Computed values

Pt5Ni5V2 [C2/m, no. 12]
functional: r²SCAN
remark: metallic, and in good metals electrons carry most of the heat
Pugh ratio (K/G): 2.28
longitudinal acoustic velocity: 4.91 km s⁻¹
transverse sound velocity: 2.58 km s⁻¹
mean sound velocity v_m: 2.89 km s⁻¹
Debye characteristic temperature: 366 K
amorphous limit of the lattice thermal conductivity: 1.0 W/(m K)